Formula & System & Functional & Remark & Result \\
\hline
GeO$_{2}$ glass & reaction Ge-O + HF → Ge-F + H-O of one molecule with one Ge-O bond, on average for 3 bonds taken as representative & r2SCAN+rVV10 & barely checked against measurements; a learned potential made the glass; probably about 0.2 eV too low, to judge by coupled cluster on molecules; at some sites the attacked bond doesn't fully break & reaction barrier measured from the free molecule and the empty glass 0.36 eV; activation energy relative to the molecule's lowest-energy state next to the bond 0.87 eV \\
vacuum-separated Hf$_{0.5}$Zr$_{0.5}$O$_{2}$ ($\bar{1}$11) slab containing 8 cation layers and constructed from the monoclinic structure (space group P21/c) & Hf and Zr ordered on alternating planes, unpassivated & r2SCAN+rVV10 & this method missed its lab check & percent change in the distance between cation planes 1 and 2 with respect to the bulk (counting from the side with the higher vacuum level) 0.4 %; percent change in the distance between cation planes 2 and 3 with respect to the bulk (counting from the side with the higher vacuum level) 0.1 %; percent change in the distance between cation planes 3 and 4 with respect to the bulk (counting from the side with the higher vacuum level) 0.1 %; percent change in the distance between cation planes 4 and 5 with respect to the bulk (counting from the side with the higher vacuum level) 0.1 %; percent change in the distance between cation planes 5 and 6 with respect to the bulk (counting from the side with the higher vacuum level) 0.1 %; percent change in the distance between cation planes 6 and 7 with respect to the bulk (counting from the side with the higher vacuum level) 0.1 % \\